Simulation summary

alpha-cristobalite SiO2 (101) surface carrying 4.9 × 10¹⁴ single silanols/cm², band of the antisymmetric deformation of CH3 bonded to Si (6 modes per cell) at the reacting site before the step O-SiMe3* + GaMe3 → O-GaMe2* + SiMe4 (earlier: SiMe3(NMe2) binds at O-H and loses NMe2 as HNMe2), 1.6 nm² cell by r²SCAN+rVV10 (remark: not checked against measurements) -> surface-normal component of the infrared intensity per cell 9.0 km/mol